First-principles data

Task: estimate the rev-vdW-DF2 result for the reaction MoHCp(CO)2* → MoH(CO)2* + (Cp)* on Mo(110) (remark: a lower path, on which other bonds change too, may exist; DFT didn't follow the whole path).
Answer: Mo-C distance in the transition state (breaking bond) 2.29 Å, magnitude of the transition state's imaginary frequency (rigid slab) 115 cm-1, net Bader charge on the adsorbate in the transition state -2.54 e and zero-point correction to the forward barrier -0.14 eV